Calculated properties

crystal; system; method; remark; Fermi-level-referenced band shift from the defect at cation plane 7 [eV]; Fermi-level-referenced band shift from the defect at cation plane 8 [eV]
a shorted capacitor of polar (Pca21) Hf0.5Zr0.5O2 (001) between Pt(110) electrodes; 8 cation planes thick, ordered alloy, fcc Pt strained to fit the film, abrupt single-domain model, polarization counted from cubic fluorite, polarized from bottom to top, with one O vacancy in the outermost layer at the bottom interface, one per 79 Å², neutral cell, planes counted from the interface that the polarization points away from; r2SCAN+rVV10; "not checked against measurements; the electrode is strained by up to 5.7%; an electrode reconstructed"; -0.02; -0.02
ferroelectric Pca2_1 Hf0.5Zr0.5O2(001) film sandwiched between Mo(110) electrodes under short-circuit conditions; 8 cation planes thick, ordered alloy, bcc Mo strained to fit the film, abrupt single-domain model, polarization counted from cubic fluorite, polarized from bottom to top, with one added H atom between cation planes 5 and 6 from the bottom, one per 79 Å², neutral cell, planes counted from the interface that the polarization points away from; r2SCAN+rVV10; not checked against measurements; -0.09; 0.02